Computed values

crystal; case; theory; remark; C_Q(⁷¹Ga) [MHz]
low-density a-InGaZnO4 (ρ = 5.24 g/cm³); "Ga atom (bonded to 4 O; 2.47 Å from the defect) at interstitial H (charge -1; as a hydroxyl; nearest metals Ga at 2.5 Å, In at 2.6 Å, Zn at 2.8 Å, In at 3.0 Å and In at 3.1 Å)"; HSE06 on r²SCAN geometries; "such values missed their lab check; a learned potential made the glass; metals trap two of the electrons, and in HSE06 such forms are almost never as stable as charge +1"; 9.5